Crystal & Space group & Case & Method & Result \\
\hline
PrPd5Cu2 & #139 & - & DFT-PBEsol & shear modulus 51 GPa; Young's modulus 137 GPa \\
NbVO$_5$ & Pmn2$_1$ & - & r²SCAN+D4 & formation energy -2.69 eV per atom \\
pyrite-type PtSb$_2$ & - & - & DFT (r2SCAN) & shear modulus 71 GPa; Young's modulus 177 GPa \\
LiRhPdGe & F-43m & - & DFT (r2SCAN) & phonon-limited resistivity at 300 K along the best direction in r2SCAN 9.09 μΩ cm; ratio of the highest to the lowest resistivity by direction in r2SCAN 1; phonon-limited resistivity at 77 K by Ziman's formula 1.42 μΩ cm; rise of the phonon-limited resistivity with temperature at 300 K in r2SCAN 0.367 % per K; Drude lifetime of the electrons at 300 K in r2SCAN 17.6 fs; plasma energy in r2SCAN 5.52 eV \\
Ho$_3$ScAs$_4$ & Pm$\bar{3}$m & element: Sc & PBEsol, harmonic & lowest optical phonon at Γ (negative if imaginary) by PBEsol 75 cm⁻¹; highest phonon at Γ without the LO shift by PBEsol 200 cm⁻¹; lowest phonon among the waves that double the cell (negative if imaginary) by PBEsol 52 cm⁻¹; most imaginary phonon (negative, or 0 if there is none) by PBEsol 0 cm⁻¹; top of the phonon spectrum by PBEsol 212 cm⁻¹; mean phonon frequency by PBEsol 146 cm⁻¹ \\
Al2Te3 & Imm2 & - & DFT (r2SCAN) & volume 32.8 Å³ per atom \\
K2PdC6Sb2 & P-3m1 & - & r²SCAN+rVV10 & formation energy -0.21 eV per atom \\
InTa$_2$S$_4$ & R$\bar{3}$m & - & r²SCAN+rVV10 & density 7.11 g/cm³; energy above competing phases 18 meV/atom; cohesive energy 5.62 eV/atom; states at Fermi level 0.47 per eV per atom \\
AsCl$_5$ & Pmmn & - & rev-vdW-DF2 & calculated band gap 1.04 eV \\
LiSc(CN$_2$)$_2$ & P2/m & - & DFT (r2SCAN) & electronic permittivity 4.43 \\
FeHfTe & F-43m & - & DFT (r2SCAN) & magnetic moment 0.00 μB per atom \\
Rb$_2$PtS$_2$ & Immm & - & hybrid DFT (HSE06) & magnetic moment 0.00 μB per atom \\
NbPdSn & F$\bar{4}$3m & - & DFT-PBEsol & formation energy -0.14 eV per atom \\
anti-Th3P4-type La$_4$Bi$_3$ & - & - & DFT (r2SCAN) & largest atomic moment 0.30 μB; magnetisation 0.13 T; size of the spin polarisation at Fermi level 8 %; lead of parallel spins over the best other order 15 meV per magnetic atom \\
Al2SnSb2 & Pnma & temperature: 300 & self-consistent phonons (a learned potential corrected by r²SCAN+rVV10, on DFT's structure as the potential relaxed it when warm) & lowest static frequency in the superlattice at 300 K by SCPH in a potential corrected to r2SCAN 16 cm⁻¹; static frequency of the softest mode that doubles the cell at 300 K by SCPH in a potential corrected to r2SCAN 16 cm⁻¹; static frequency of the lowest optical mode at Γ at 300 K by SCPH in a potential corrected to r2SCAN 27 cm⁻¹; anharmonicity σ at 300 K by SCPH in a potential corrected to r2SCAN+rVV10 0.19; volume at 300 K by SCPH in a potential corrected to r2SCAN 30.49 Å³ per atom; vibrational free energy at 300 K by SCPH in a potential corrected to r2SCAN -24.2 meV per atom \\
InSCl & P2$_1$/m & temperature: 300, bands: hse06, carriers: electrons, doping: 19 & perturbation theory (r²SCAN) & electronic permittivity, as AMSET was given it 4.5 \\
AgGa$_2$O$_4$H & R$\bar{3}$m & - & r²SCAN+rVV10 & volume 10.1 Å³ per atom \\
MoRu$_2$Pd$_2$Be$_3$ & P4/mmm & - & DFT (r2SCAN) & magnetic moment 0.00 μB per atom \\
Zr$_2$TiTe & I$\bar{4}$ & - & DFT (r2SCAN) & root-mean-square Fermi velocity 1.54 10⁵ m/s \\
SrCu & P6$_3$/mmc & - & DFT-PBEsol & density 4.20 g/cm³; states at Fermi level 0.58 per eV per atom \\
CsNaHfF$_6$ & F$\bar{4}$3m & - & r²SCAN+rVV10 & density 4.55 g/cm³; energy above competing phases 47 meV/atom; cohesive energy 5.23 eV/atom \\
Ti2B2C & R-3m & - & DFT (LDA) & volume 8.8 Å³ per atom \\
OsSbS & P2$_1$/c & temperature: 300 & Boltzmann equation in PET-MAD, on a structure that the potential relaxed and DFT didn't & share of the lattice thermal conductivity that is tunnelling between modes at 300 K by the Boltzmann equation in a learned potential 0.0 %; share of the heat-carrying phonons' scattering that is by four-phonon collisions at 300 K by the Boltzmann equation in a learned potential 3 %; free path beyond which half of the heat is carried at 300 K by the Boltzmann equation in a learned potential 149.5 nm \\
Ba2CaHg & P4/mmm & - & r²SCAN, from the optical spectrum & plasma energy of the free electrons 3.16 eV \\